1. AlTa4C3 (P63/mmc): r2SCAN+SOC D(E) averaged from about 0.4 eV below to about 0.4 eV above E_F 0.304 states/eV per atom
2. RuNb2B2 (P4/mnc), point defect Ga_B, 1 in 16: BEEF-vdW D(E) averaged from about 0.4 eV below to about 0.4 eV above E_F 0.572 states/eV per atom
3. MoTaN (P4/nmm), point defect Na_Ta, 1 in 8: hybrid DFT (HSE06) D(E) averaged from about 0.4 eV below to about 0.4 eV above E_F 0.216 states/eV per atom
4. V6FeIr (Pm-3), Mn substituting for Fe, 1 in 4: DFT (r2SCAN) D(E) averaged from about 0.4 eV below to about 0.4 eV above E_F 0.732 states/eV per atom
5. Y2Pt3NiGe4 (C222), Al substituting for Ge (site 2 of 3), 1 in 12: DFT (r2SCAN) D(E) averaged from about 0.4 eV below to about 0.4 eV above E_F 0.497 states/eV per atom
6. Ru2SrBaO6 (I-42m): DFT (PBEsol) D(E) averaged from about 0.4 eV below to about 0.4 eV above E_F 0.584 states/eV per atom, spin polarisation near the Fermi level -9.07 %, max. atomic spin moment m_s 0.934 μ_B
7. Ir5Cr4V (P4/mmm): TPSS D(E) averaged from about 0.4 eV below to about 0.4 eV above E_F 1.002 states/eV per atom
8. Zn8Ag2Ir (Immm): HISS D(E) averaged from about 0.4 eV below to about 0.4 eV above E_F 0.203 states/eV per atom
9. Al5Pd6 (C2/m), point defect Cd_Pd (13-fold site), 1 in 18: HISS (remark: doubtful: a label or description may not fit the structure that was computed) D(E) averaged from about 0.4 eV below to about 0.4 eV above E_F 0.288 states/eV per atom
10. L12 Pt3Co: DFT (LDA) D(E) averaged from about 0.4 eV below to about 0.4 eV above E_F 1.390 states/eV per atom, spin polarisation near the Fermi level -41.59 %, max. atomic spin moment m_s 1.742 μ_B [experimental value: ordered moment = 1.64 μB (L1_2 ordered, for Co, bulk, chemically ordered, polarized neutron scattering)]
11. RuIrNi2Al4 (R-3m), neutral Ir vacancy, 32-atom cell: hybrid DFT (HSE06) D(E) averaged from about 0.4 eV below to about 0.4 eV above E_F 0.298 states/eV per atom
12. Cu3Au-type Pt3Cr, point defect Al_Pt, 1 in 24: DFT (r2SCAN) D(E) averaged from about 0.4 eV below to about 0.4 eV above E_F 0.929 states/eV per atom, spin polarisation near the Fermi level 57.28 %, max. atomic spin moment m_s 3.223 μ_B